Computed values

Compound	Symmetry	System	Method	Remark	Result	experiment
AlMnAgTe$_{3}$	P1	-	MS-PBEl	-	computed band gap 1.14 eV	-
Nb$_{3}$HfSe$_{6}$	R$\bar{3}$	-	DFT (PBEsol)	-	volume 22.9 Å³ per atom	-
ThLi$_{2}$GeSe$_{2}$S$_{2}$	P2/m	-	DFT-LDA	-	bulk modulus 49 GPa	-
Fe$_{2}$TlNaTe$_{4}$	C2	-	mTASK	-	largest spin moment on one atom 3.421 μB	-
LaBaTe$_{2}$	C2/m	-	r2SCAN meta-GGA	-	volume 38.4 Å³ per atom	-
cubic AlN	F$\bar{4}$3m	+1.5% (001) biaxial strain	r2SCAN meta-GGA	-	lowest optical phonon at the zone centre (negative if imaginary) 645.9 cm⁻¹; mean lattice thermal conductivity at 300 K 288.6 W/(m K); lattice thermal conductivity across the c axis at 300 K 290.5 W/(m K); lattice thermal conductivity along the c axis at 300 K 284.9 W/(m K); mean lattice thermal conductivity at 300 K with a single isotope of each element 289.1 W/(m K)	unstrained AlN (2H, P63mc): thermal conductivity 2.85 W/(cm K); unstrained AlN (P63mc): thermal conductivity 260 W/(m K) (substrate ceramic)
Ga6PAs2Sb3	P3m1	-	PET-MAD-S 1.6 (machine-learned potential)	-	elastic constant C44 32.22 GPa; Poisson's ratio (Hill average) 0.244; Vickers hardness (empirical estimate) 5.328 GPa; longitudinal speed of sound in a polycrystal 4.451 km/s; transverse speed of sound in a polycrystal 2.590 km/s; elastic Debye temperature 291.1 K	-
AuZn2AlTe4	I-42m, no. 121	-	DD-PBE0	-	computed smallest direct gap 1.406 eV	-
VLiF$_{6}$	Fm$\bar{3}$m	-	RPA@r2SCAN	-	formation energy -2.77 eV per atom	-
BaB$_{2}$GeO$_{6}$	R$\bar{3}$	-	r2SCAN+D3(BJ)	doubtful	hole mass (harmonic mean over directions) 2.226 m_e	-
Ru$_{2}$SrO$_{6}$	P$\bar{3}$1m	-	DFT (PBEsol)	-	volume 13.5 Å³ per atom	-
Pb$_{3}$Si$_{2}$C$_{3}$	Fmm2	-	PET-OMat-S (machine-learned potential)	-	formation energy 0.75 eV per atom	-
TaKF$_{6}$	P4$_{2}$/mcm	-	HISS+SOC	-	computed smallest direct gap 9.623 eV	-
Pt$_{5}$Sr	P6/mmm	-	SCAN	-	computed band gap 0.00 eV	-
SiB	R3m	in the AlB lattice	MS-PBEl	-	density of states within about 0.2 eV of the Fermi level 0.263 states/eV per atom; mean Fermi velocity 13.38 10⁵ m/s	-
Th$_{2}$ZnMgN$_{4}$	Pmm2	-	MACE-MPA-0 (machine-learned potential)	-	volume 15.8 Å³ per atom	-
In$_{7}$NAs$_{6}$	R3	-	GFN1-xTB (tight binding)	-	volume 25.7 Å³ per atom	-
AgRuLa$_{2}$	P2$_{1}$/m	-	DFT (PBEsol)	-	formation energy -0.24 eV per atom	-
HgMg$_{2}$O$_{3}$	P$\bar{6}$m2	-	DFT (PBEsol)	without LO-TO splitting	highest zone-center phonon 565 cm⁻¹	-
BiSb$_{3}$Te$_{6}$	R3m	-	r2SCAN+rVV10	without LO-TO splitting	highest zone-center phonon 171 cm⁻¹	-
VZr$_{2}$B$_{4}$	Immm	in the Ta$_{2}$VB$_{4}$ lattice	DFT (PBEsol)	without LO-TO splitting	highest zone-center phonon 1037 cm⁻¹	-
TaWGeSi$_{3}$	Cm	-	DFT (PBEsol)	without LO-TO splitting	highest zone-center phonon 390 cm⁻¹	-
YGaSi2O7	C2	-	TASK	doubtful	hole mass (harmonic mean over directions) 2.098 m_e	-
W$_{5}$HfTa$_{2}$	P$\bar{4}$m2	-	HSE06 hybrid DFT	-	computed band gap 0.00 eV	-
Hg$_{3}$CdTe$_{4}$	Amm2	+5.4% [001]/[100] shear strain	HSE12	doubtful: the result may have an error that comes from the set-up or the analysis	energy relative to the unstrained cell 8.699 meV/atom; shear stress 1.335 GPa	-
Ti$_{6}$Si$_{2}$C	P4/mmm	-	PET-MAD-S 1.6 (machine-learned potential)	-	elastic constant C44 74.72 GPa; Poisson's ratio (Hill average) 0.292; longitudinal speed of sound in a polycrystal 7.056 km/s; transverse speed of sound in a polycrystal 3.822 km/s; elastic Debye temperature 519.7 K	-
AlIn$_{2}$AsSb$_{2}$	P3m1	-	r2SCAN+SOC	-	computed band gap 0.00 eV	-
Pd$_{7}$V	I4/mmm	+2% [110] uniaxial strain	HSE06 hybrid DFT	without LO-TO splitting	highest zone-center phonon 237 cm⁻¹	-
RhWV$_{2}$	P4/mmm	in the Ti$_{2}$WRh lattice	DFT (PBEsol)	-	phonon-limited resistivity at 300 K 75.6 μΩ cm	-
Mo2Pt3Ni	P-6m2	-	DFT (PBEsol)	-	bulk modulus 274 GPa	-
HgMgS$_{2}$	I4$_{1}$/amd	-	MACE-MPA-0 (machine-learned potential)	-	formation energy -0.66 eV per atom	-
LiAgSrSi$_{2}$	I$\bar{4}$m2	-	HSE06 hybrid DFT	-	volume 20.2 Å³ per atom	-